DFT results

B4 Ti1 U1 (P6/mmm) by r²SCAN (remark: the magnetic order is undecided) -> net spin moment 0.2 Bohr magnetons per atom